Within LDA on r2SCAN+rVV10 geometries, a free-standing (101) film of 6 cation layers cut from tetragonal (P42/nmc) ZrO2 (indexed on a 3.6 × 3.6 × 5.2 Å cell, 1×2 cell, bare, doped with 2 La for Zr and 1 O vacancy per 91 Å² cell, dopants in the middle layers) (remark: not checked against measurements; the doped film is only metastable) is found to have a solution energy (taking up hexagonal La2O3 and giving off monoclinic ZrO2) of 0.211 eV per La and a magnitude of the change on doping in the vacuum-level step of 0.10 eV.